We ran r²SCAN molecular dynamics on one impact of a neutral 25 eV Ar atom on Si(100)-(2×1), with one H on each dimer atom (incident along the normal, on a line that passes 0.35 Å from H 1.4 Å above the top and 0.28 Å from Si at the top, slab at 0 K, depths below the host's highest atom, negative above it) (remark: one trajectory, not a mean) and found that its change in potential energy ΔU at t = 518.5 fs is 12.61 eV.